Simulation summary

When an In atom (bonded to 6 O; 3.75 Å from the defect) at an O vacancy (charge +2; the missing O was bonded to 2 In and 1 Ga; nearest metals Ga at 2.0 Å, In at 2.3 Å, In at 2.6 Å, Ga at 2.9 Å and Ga at 3.7 Å) in a-InGaO (In:Ga = 2:1) is calculated with r²SCAN (remark: such values missed their lab check, which had only other elements; a learned potential made the glass), the quadrupole coupling C_Q of ¹¹⁵In is -228 MHz and the field-gradient asymmetry η is 0.64.